r²SCAN run on Cs4PdPb4 (I-4) finished: formation enthalpy = -0.34 eV per atom
PBE run on LaMgRh (P-62m) finished: formation enthalpy = -0.59 eV per atom
r2SCANh run on VTcF6 (R-3) finished: formation enthalpy = -2.88 eV per atom
PBE run on Hf2Pd (I4/mmm) finished: formation enthalpy = -0.51 eV per atom
r2SCAN+U run on CrTiCl6 (R3) finished: formation enthalpy = -1.65 eV per atom
r2SCAN+U run on Zr2V3F15 (P2/m) finished: formation enthalpy = -3.50 eV per atom
r²SCAN run on CaCu3Co4O12 (Im-3) finished: formation enthalpy = -1.27 eV per atom
r²SCAN run on Fe5Al3 (I4/mmm) finished: formation enthalpy = -0.15 eV per atom
r²SCAN run on Li4BaMgTe4 (I-4m2) finished: formation enthalpy = -1.30 eV per atom
PBE run on Ta2Ge (I4/mcm) finished: formation enthalpy = -0.28 eV per atom
r²SCAN run on K2InH2(BH4) (P21/m) finished: formation enthalpy = -0.33 eV per atom
r2SCAN+U+rVV10 run on RbVF3 (Pm-3m) finished: formation enthalpy = -3.09 eV per atom
PBE run on EuRh2Be2 (I4/mmm) finished: formation enthalpy = -0.48 eV per atom
r2SCANh run on SrZn2As2 (P-3m1) finished: formation enthalpy = -0.85 eV per atom
r2SCAN+rVV10 run on KMo3S3 (P63/m) finished: formation enthalpy = -0.94 eV per atom
r2SCAN+rVV10 run on CoMnTe2 (Pccm) finished: formation enthalpy = -0.24 eV per atom
PBEsol run on Ti4CuP3 (P-31m) finished: formation enthalpy = -0.93 eV per atom
r²SCAN run on ZrPb2 (P6222) finished: formation enthalpy = -0.16 eV per atom
optB86b-vdW run on Cd(NH3)I2 (R3m) finished: formation enthalpy = -0.41 eV per atom
PBE run on Cs5GdO3S (P1) finished: formation enthalpy = -1.57 eV per atom
r2SCAN+U run on MnTaO3F (Pc) finished: formation enthalpy = -2.97 eV per atom
r²SCAN run on Ag4Mg2Ni3O8 (P2/m) finished: formation enthalpy = -1.22 eV per atom
HSE06 run on AgMgF3 (R-3c) finished: formation enthalpy = -2.66 eV per atom
r2SCAN+rVV10 run on Rb2CuVS4 (Fddd) finished: formation enthalpy = -1.20 eV per atom